Computed values

[PBEsol] Cs2AgInCl4F2 (I4/mmm, tetragonal) (remark: doubtful): hole eff. mass (directional harmonic avg.) = 0.673 mₑ
[PBEsol] Mg3ZnTeSe3 (Imma, orthorhombic) (remark: doubtful): hole eff. mass (directional harmonic avg.) = 0.531 mₑ
[r2SCAN+D3(BJ)] MgBiSbO6 (P42nm): hole eff. mass (directional harmonic avg.) = 1.531 mₑ, energy of mixing ΔE_mix (reference states: MgBi2O6 and MgSb2O6, both in space group P42/mnm) = 2.952 meV atom⁻¹
[r2SCAN] In2GaAl3Sb6 (C2, monoclinic): hole eff. mass (directional harmonic avg.) = 0.110 mₑ
[GLLB-SC] BiSbI6 (P312, trigonal): hole eff. mass (directional harmonic avg.) = 0.838 mₑ
[PBE] MgCdZn6O8 (Cm, monoclinic): hole eff. mass (directional harmonic avg.) = 0.496 mₑ, energy of mixing ΔE_mix (reference states: CdZn3O4 and MgZn3O4, both in space group Cm) = 4.031 meV atom⁻¹
[PBE+D3(BJ)] In2GaSe3 (Cm, monoclinic): hole eff. mass (directional harmonic avg.) = 0.113 mₑ
[PBE] Al3GaN4 (Cm): hole eff. mass (directional harmonic avg.) = 0.653 mₑ, largest normal-mode wavenumber at the simulation cell's Brillouin-zone center = 698.7 cm^-1